DFT results

Q: What does PBEsol ΔSCF on r2SCAN+rVV10 geometries give for a surface Cu atom (bonded to 8 Cu, and to C and Ru of the adsorbate; 0.1 Å above the adsorbate-free surface's top heavy atom) beside intact adsorbed Ru(EtCp)2 on bare Cu(100) (coverage 0.99 per nm²) (remark: its lab check passed, but had no case like this; partly dissociated, with a bond stretched by over 18%)?
A: The binding energy of the Cu 2p3/2 photoemission line (zero at the Fermi level, calibrated using one measured line) is 932.83 eV and the Cu 2p3/2 binding energy shift relative to the substrate peak is 0.02 eV.